{"formula": "Pd8GaSi2", "sg": "C2/m, no. 12", "xc": "r2SCAN meta-GGA", "elastic tensor component C46 [GPa]": 2.2}
{"formula": "Sr3Tl2Pb", "sg": "Cmmm", "xc": "r2SCAN meta-GGA", "calculated bandgap energy [eV]": 0.0}